3C-SiC (F-43m) with Zn on 3.12% of the C sites (1.5×10²¹ cm⁻³) (periodic array of neutral dopants, at the undoped r2SCAN lattice, no spin-orbit coupling) was studied in LAK on r2SCAN geometries (remark: not checked against measurements; one dopant per cell can't show mixed charge states), where its number of mobile carriers per dopant in the bands of the host equals 0.00. neutral Si–O bond hydrolysis in Si(OSiH₃)F₂–OSiH₃ (SiO₂ cluster model) in water (1 further explicit water, in pure water, associative path) was studied in DLPNO-CCSD(T)/CBS//B3LYP-D4 plus ωB97M-V/SMD solvation (remark: this method missed its lab check; the change with temperature is unreliable), where its log10 of the per-bond transition state theory rate in s⁻¹ at 80 °C in pure H2O equals -1.1 and its log10 of the per-bond transition state theory rate in s⁻¹ at 160 °C in pure H2O equals -0.2. 6L WSe₂ with layer sequence AbA–BcB–AbA–CaC–AbA–BcB (bottom to top) (sites lettered from the bottom, anions in capitals) was studied in HSE06 on r2SCAN+rVV10 geometries (remark: not checked against measurements), where its layer-resolved VBM weight (layer 6, numbered bottom to top) equals 2 %, its conduction-band minimum (CBM) located 0.56 of the way from Γ to K, measured from the upper-surface vacuum level equals -3.661 eV, its proportion of the conduction-band-edge state localised in layer 1 from the bottom equals 3 %, its proportion of the conduction-band-edge state localised in layer 2 from the bottom equals 10 %, its proportion of the conduction-band-edge state localised in layer 3 from the bottom equals 25 % and its proportion of the conduction-band-edge state localised in layer 4 from the bottom equals 37 %. Within hybrid DFT (HSE06), a regular O atom (as a self-trapping site) near the interface of amorphous Al2O3 on amorphous InGa3Zn2O8 (1.9 Å into the amorphous Al2O3 from interface 2, at a site bonded to 2 Al) (remark: one site in one model; the glass itself may hold the carrier; this method missed its lab check) is found to have a thermodynamic charge-state transition energy (+1/0) measured from the valence band top of amorphous Al₂O₃ of 0.52 eV and a (+1/0) charge transition level below the CBM of amorphous Al₂O₃ of 4.92 eV. Within LAK on r2SCAN geometries, a Ga atom (bonded to 4 O at 1.81 to 1.92 Å) (the 3rd highest in coupling of 6 such) in a-Ga-Zn-O (cation ratio Ga:Zn = 1:1) (defect-free, quenched sample 3) (remark: such values missed their lab check; a learned potential made the glass) is found to have a ⁷¹Ga quadrupole coupling C_Q (eQV_zz/h) of -12.3 MHz. An O atom (bonded to 2 Ga and 1 Zn; 3.94 Å from the defect) at an O vacancy (charge +2; the missing O was bonded to 2 Ga and 1 Zn; nearest metals Ga at 2.2 Å, Zn at 2.5 Å, Ga at 2.9 Å, Ga at 3.0 Å and Ga at 3.2 Å) in amorphous In-Ga-Zn-O (In:Ga:Zn = 1:4:1) was studied in HSE06 on r2SCAN geometries (remark: such values missed their lab check; a learned potential made the glass; includes a lasting rearrangement of the glass), where its electric quadrupole coupling constant C_Q of the O-17 nucleus equals 4.31 MHz. regular Si–O bond, near-interface, SiO₂ on GaN(11̄00) (1.3 Å into the amorphous SiO2 from interface 1, total charge 0, reaction: Si-O + H2O → Si-OH + H-O) was studied in HISS + transition-state theory with a kT/h prefactor (remark: one path at one site in one model; the bonds that change differ from those named; may include a change elsewhere in the stack; not checked against measurements), where its decadic logarithm of the forward rate constant in 1/s, corrected for zero-point energy, at 125 °C equals -14.6, its decadic logarithm of the forward rate constant in 1/s, corrected for zero-point energy, at 400 °C equals -3.1, its zero-point-corrected log10 of the reverse reaction rate in s⁻¹ at 125 °C equals -22.7 and its zero-point-corrected log10 of the reverse reaction rate in s⁻¹ at 400 °C equals -7.9. polar o-Hf₀.₅Zr₀.₅O₂ with 3.12% of the cations replaced by Ba and 1.56% of the O sites left vacant as compensation ((001) film at -3% biaxial strain, one quasi-random Zr16Hf15BaO63 cell, lowest unconstrained path found for polarization reversal in 32 formula units) was studied in DFT (PBEsol) (remark: not checked against measurements; the path passes a structure below both polar states), where its transition-state energy for polarization switching, relative to the initial polar state equals 23.4 meV per formula unit. An In atom (neighbours O at 2.18, 2.24, 2.28, 2.34, 2.39 and 2.54 Å; H at 1.82 Å; nearest metal In at 3.26 Å; 1.82 Å from the defect) at an O vacancy with one H 2.3 Å away (charge 0; as H on metal; the missing O was bonded to 3 In; the metals nearest to the vacant site are In at 1.9 Å, In at 2.1 Å, In at 2.2 Å, In at 2.9 Å and In at 3.3 Å) in a-In-Zn-O (cation ratio In:Zn = 5:1) was studied in DFT (r2SCAN) (remark: a learned potential made the glass; it may ionize in a larger cell; this form is never the stable one in HSE06), where its atomic s spin population ρ_s in the PAW sphere equals 0.006 electrons, its p spin population ρ_p inside the atom's PAW sphere equals 0.007 electrons and its atomic d spin population ρ_d within the PAW radius equals 0.003 electrons. Within HISS, the O-site Cl dopant in amorphous InGaZnO (In/Ga/Zn = 2/3/1) (mean over sites) (remark: a learned potential made the glass; not checked against measurements; a lower hop is often missed; one hop doesn't show how mobile it is; the sites that gave a value needn't be typical) is found to have a minimum migration barrier for a single Cl hop in the +1 charge state of 1.39 eV. One H2 molecule in amorphous Y₂O₃ network (at one cell's lowest site, centred 2.44 Å from the nearest atom of the undisturbed glass, closest contact H to O 2.27 Å) was studied in r2SCAN on r2SCAN+rVV10 geometries (remark: not checked against measurements; a learned potential made the glass; for the intact gas, which may also react with the glass), where its E(host + dissolved gas) − E(host) − E(free gas) equals 0.12 eV. A C atom (bonded to O and 2 C, and to O of the surface) of intact adsorbed acetone on hydroxylated monoclinic ZrO2(-111), with 4.5 bridging OH per nm² (coverage 0.75 per nm²) was studied in HSE06 ΔSCF on r2SCAN+rVV10 geometries (remark: its lab check passed, but had no case like this; a bond of the surface opens), where its C 1s binding energy (referenced to the vacuum level of the adsorbate-free surface, calibrated to one measured line) equals 292.58 eV.